According to DFT (r2SCAN), the Va_{Au} defect in AuAl [P2₁/m] (angle between the a and c axes of 92°) (remark: not checked against measurements; a lower path may exist; the path runs obliquely to this direction) has a migration volume across (100) of 5.1 Å3, a Vineyard effective frequency ν* across (100) of 16 THz and a magnitude of the saddle's imaginary frequency across (100) of 1.6 THz.
According to ωB97M-V//r²SCAN+rVV10, AlMe2Cl adsorbed on 4H-SiC(0001), with one OH on each top Si atom (molecular adsorbate, areal density 1.02 nm⁻²) (remark: not checked against measurements; an idealized termination) has an adsorption energy referenced to half a gas-phase [AlMe2Cl]2 molecule of -0.32 eV.
According to DD-RSH-CAM, the Nb_{Sn} defect in tetragonal SnO (remark: an unsure finite-size correction; a charge may not be stable; this method missed its lab check on levels) has a zero-phonon line (ZPL) for hole capture at q = +1 of 0.25 eV, a Franck–Condon shift for hole capture at charge +1 of 0.31 eV, a ⟨ħω⟩ (h⁺ capture, initial q = +1) of 46 meV, a lower limit on the Huang–Rhys factor for hole capture by a center of charge +1 of 6.9 and a classical activation energy for non-radiative capture of a hole by the defect with charge +1 of 0.00 eV.
According to r²SCAN on HSE06 geometries, Fᵢ–C_{Si} in diamond cubic Si (charge 0, spin 1/2, about Cs symmetry, nucleus: F with 2 Si at 1.75 to 1.83 Å, part of the defect, 1.83 Å from the atom with the most spin) (remark: this charge is never the stable one; probably depends on the cell's size) has a net spin within the atom's Voronoi cell of 0.018 electrons.
At the DFT (PBEsol) level, the Ta adatom on the Si/Ta-terminated C40-TaSi₂(112̄0) surface (lowest-energy termination, no surface reconstruction) (remark: the same calculation in r2SCAN missed its lab check on pure metals' adatoms; a lower path may exist; this ideal face wouldn't be stable in equilibrium) shows an Em∥, migration barrier in the [001] direction of 3.51 eV, a Q∥ (E_f + Em) for diffusion parallel to [001], stoichiometric crystal at 300 °C of 4.64 eV, a diffusion barrier along [001] measured from the lowest-energy metastable state on the pathway of 2.85 eV, a hopping barrier across [001] of 2.86 eV, an E_f + Em, diffusion ⊥ [001], stoichiometric, 300 °C of 3.99 eV and a ΔE_mig (⊥ [001], relative to lowest metastable state on path) of 1.59 eV.
According to transition-state theory on optB88-vdW//r²SCAN+rVV10, the reaction HfCp2Cl2 → Hf(C5H5)2Cl* + Cl* (HfCp2Cl2 = dichlorobis(cyclopentadienyl)hafnium) on hydroxylated monoclinic ZrO₂(1̄11) facet bearing 4.5 bridging OH groups per square nanometer (10 Pa gas pressure, 1.33 nm² cell) (remark: r2SCAN+rVV10 missed its lab check on sticking probabilities; includes a rearrangement of the surface) has an Arrhenius activation energy for reaction from the adsorbed state (250 °C) of 0.15 eV, a log10 of the forward rate constant from the adsorbed state (s⁻¹) at 250 °C of 10.8 and a log10 of the forward turnover frequency in s⁻¹ at 250 °C, neglecting the reverse reaction of 4.1.
According to B3LYP-D4/C-PCM with no outer waters, aqueous [Ta(H2PO2)(OH)4(H2O)] (octahedral, singlet, ligand bound by 1 O; ligand, in any protonation state: hypophosphite) has a Ta–O(ligand) bond length of 2.087 Å, a shortest Ta–OH bond length of 1.921 Å, a d_max(Ta–OH) of 1.952 Å and a Ta–O(H2O) bond length of 2.292 Å.
At the PBEsol (partly with r²SCAN force constants) + T-matrix and Boltzmann transport level, the Al_{Ga} defect in wurtzite GaN [P6₃mc] (neutral defects, 1 × 10²⁰ cm⁻³, directionally averaged) (remark: the same calculation in r2SCAN missed its lab check) shows a phonon thermal conductivity at 300 K with the defect's mass mismatch but unchanged force constants of 167 W/(m·K) and a LTC at 300 K with the defect modelled solely by changes in interatomic force constants of 217 W/(m·K).
According to LAK + Boltzmann transport with a constant mean free path, ZrNiAl [P-62m] (r2SCAN structure) (remark: not checked against measurements) has a transverse orbital magnetoresistance Δρ/ρ at Bλ = 100 T nm (averaged over three axes) of 1.0 %, a transverse orbital magnetoresistance Δρ/ρ at Bλ = 1000 T nm (averaged over three axes) of 35 %, a longitudinal orbital magnetoresistance Δρ/ρ at Bℓ = 100 T nm, averaged over three axes of 0.40 % and a longitudinal orbital magnetoresistance Δρ/ρ at Bℓ = 1000 T nm, averaged over three axes of 14 %.
At the r²SCAN+rVV10 level, the reaction Si-F + HCl → Si-Cl + HF of one molecule with one Si-F bond in fluorinated silica glass (SiOF) at 7 at.% F (simulated as Si₃₆F₈O₆₈) (for a single 1.58 Å bond chosen for its low-energy transition state, bond lengths at the attacked atom Si–F 1.58 Å and Si–O 1.61, 1.61 and 1.61 Å, departing F bound to 1 Si) (remark: this method missed its lab check on reaction energies; the glass is a bond-switching model) shows a G(products) − G(reactants) at 25 °C with the by-product in the gas phase and each gas at 1 bar of 0.52 eV, a G(products) − G(reactants) at 400 °C with the by-product in the gas phase and each gas at 1 bar of 0.52 eV and a G(products) − G(reactants) at 900 °C with the by-product in the gas phase and each gas at 1 bar of 0.52 eV.
According to transition-state theory on optB88-vdW//r²SCAN+rVV10, the reaction [C4H9S]* + Ru(chd)(CO)3 → [C4H9S]Ru(chd)(CO)2* + CO (Ru(chd)(CO)3 = tricarbonyl(1,3-cyclohexadiene)ruthenium) at a full inhibitor layer of butanethiol (bound by BuSH → C4H9S* + ½ H2; 5.6 per nm²), less one molecule per cell, on clean TiN(100) (10 Pa gas pressure, 1.78 nm² cell) (remark: not checked against measurements; a higher saddle may lie on the way; an unconfirmed saddle; other bonds change too; the reference layer relaxed to a lower form; with estimated vibrations) has a lg(r_net / s⁻¹) per site, competing pathways excluded, T = 150 °C of -26.8, a lg(r_net / s⁻¹) per site, competing pathways excluded, T = 250 °C of -22.2 and a lg(r_net / s⁻¹) per site, competing pathways excluded, T = 350 °C of -19.1.
At the LAK on r²SCAN geometries level, an O vacancy (charge +1; the missing O was bonded to 1 Ga and 2 Zn; nearest metals Zn at 1.8 Å, Zn at 2.6 Å, Ga at 3.5 Å, Zn at 3.6 Å and Zn at 3.6 Å) in amorphous InGaZnO₄ (remark: not checked against measurements; a learned potential made the glass; it may ionize in a larger cell; this form is never the stable one in HSE06) shows a second-moment width √M2 of the full In, Ga and H ESR hyperfine envelope of 6.2 mT, an rms width of the whole ESR spectrum from In, Ga and H hyperfine coupling with the dominant nucleus omitted of 5.1 mT and a spin participation ratio (as a fraction of a cell of about 170 atoms) of 0.031.
At the r²SCAN+rVV10 level, P42/nmc-phase HfO₂ with 6.25% Gd and 3.12% Ti cation substitution, compensated by vacancies on 1.56% of the O sites (no applied stress, one SQS realization with cell contents Hf₂₉Gd₂TiO₆₃) shows a Z*(Gd), mean of 4.06 e, a Z*(Hf), mean of 5.24 e, a Z*(Ti), mean of 4.86 e and a Z*(O), mean of -2.62 e.
At the LAK on r²SCAN geometries level, Si₃Ge in the P-4m2 structure with 2.08% substitution of Ge by Bi (2.5×10²⁰ cm⁻³) (atomically ordered alloy, neutral dopants on a regular lattice, r2SCAN cell of the dopant-free crystal, SOC off) (remark: the same calculation in HSE06 missed its lab check; the sampled k-points may miss some valleys) shows an EF − EV of 1.065 eV, an electron conductivity effective mass of 0.447 m_e and a Drude plasma frequency of 0.880 eV.
According to rev-vdW-DF2 with spin-orbit coupling, the MoS₂/Al₂Se₃ heterobilayer with polar α-In₂Se₃-type Al₂Se₃ (MoS₂ (2×2) rotated 30° on the six-coordinate face of the polar monolayer (√3×√3), the latter strained to match and polarized away from the interface) (remark: not checked against measurements) has a valence band maximum relative to the vacuum above (at K in the supercell's folded zone) of -6.094 eV, a layer-resolved VBM weight (layer 1, numbered bottom to top) of 0.00 %, a layer-resolved VBM weight (layer 2, numbered bottom to top) of 100 %, a conduction band minimum relative to the vacuum above (at M in the supercell's folded zone) of -5.014 eV, a CBM weight on layer 1 from the bottom of 97 % and a CBM weight on layer 2 from the bottom of 3 %.
According to ωB97M-V//ωB97X-D3(BJ), gaseous SiF(NH2)2 (name: diamidofluorosilicon) has a Si 3p component of the MO hosting the attached electron after geometry relaxation of the anion of 44 %, a Si 3s component of the MO hosting the attached electron after geometry relaxation of the anion of 30 %, a H 1s component of the MO hosting the attached electron after geometry relaxation of the anion of 7 %, a N 2p component of the MO hosting the attached electron after geometry relaxation of the anion of 6 %, a F 2p component of the MO hosting the attached electron after geometry relaxation of the anion of 6 % and a contribution from outside the free atoms' occupied shells to the extra electron's orbital in the optimised anion of 5 %.
At the rev-vdW-DF2//r²SCAN+rVV10 level, the reaction Cl(g) → Cl(surface) on Cl-adsorbed Cu(111) (θ = 13.7 Cl/nm², initially adsorbate-free surface) (0.66 nm² supercell) (remark: r2SCAN+rVV10 missed its lab check; a rebuilt layer, which a real surface needn't reach) shows a mean energy change of the reaction on going from zero to this coverage of -2.81 eV.
At the HSE06 (relaxed in HSE06) level, interstitial H in amorphous In-Zn oxide (In:Zn = 1:5) (150-atom sample no. 2, Fermi level at the conduction band minimum, against ½H2) (remark: a learned potential made the glass; not checked against measurements) shows a min. E_f over sites (charge state +1) of -1.27 eV, a formation energy E_f at the most favorable site for charge -1, with the -1 state restricted to the hydride of 1.16 eV and a minimum formation energy across sites in the -1 charge state (O–H configuration with two electrons trapped nearby) of 1.09 eV.
At the DFT (r2SCAN) level, Hᵢ–F_{O} in ZrSiO₄ [I4₁/amd] (charge -1, C1 symmetry, local vibrational mode: the 2nd highest of 4, a bend or wag of H across its bond to Si) (remark: a nearby empty level may soften the modes too much) shows a harmonic isotopic shift on replacing a nearby ¹⁶O with ¹⁸O of -1.5 cm-1.
At the B3LYP-D4/C-PCM with no outer waters level, the [Zr(CH₄N₂O)(OH)₄(H₂O)] species in an aqueous medium (distorted octahedral, singlet, ligand bound by 1 carbonyl O; ligand, in any protonation state: urea) shows a d(O–H) of the most positively charged hydrogen of 0.970 Å, a zero-point energy of 356.0 kJ mol⁻¹ and a CN(Zr) of 6.
At the r²SCAN+rVV10//rev-vdW-DF2 level, an adlayer of dmap on Si-terminated NiSi2(111) (1.15 nm² cell, dmap: 1-dimethylamino-2-propoxide) (remark: not checked against measurements; the surface itself rearranges; a forced packing, past saturation) shows a ΔEf per adsorbate at θ = 6.1 nm⁻² (ref. CH₄(g), H₂O(g), NH₃(g), H₂(g)) of 5.37 eV.
According to rev-vdW-DF2, atomic B adlayer on Rh(211) (supercell area of 1.07 nm²) has an adsorbate formation energy averaged over the layer, 0.9 nm⁻², with chemical potentials set by BH₃(g) and H₂(g) of -2.14 eV.
According to transition-state theory with Eckart tunneling on ωB97M-V//ωB97X-D3(BJ), the reaction Ta(CH₃)₃Cl₂(g) + SiH₄(g) → Ta(SiH₃)(CH₃)₃Cl(g) + HCl(g) (remark: not checked against measurements) has a log10 of the per-collision reaction probability at 100 °C in the high-pressure limit of -30.4, a log10 of the per-collision reaction probability at 200 °C in the high-pressure limit of -24.7, a log10 of the per-collision reaction probability at 300 °C in the high-pressure limit of -20.9 and a log10 of the per-collision reaction probability at 400 °C in the high-pressure limit of -18.2.
At the r²SCAN+rVV10 level, Ga adatom on free-standing monolayer GaTe (remark: depends on the cell's size; such values missed their lab check) shows an E(0/1-) - E_VBM of 1.99 eV, an E_CBM - E(0/1-) of -0.14 eV and a vacuum-referenced (0/-1) charge transition level of -3.55 eV.